At the DFT (LDA) level, monoclinic In4Ga6ScAlN12 (space group Cm) (remark: doubtful: it includes the strain energy of another functional's geometry) shows an energy of mixing ΔE_mix (reference states: In2Ga3AlN6 and In2Ga3ScN6, both in space group Pm) of 1.266 meV/atom.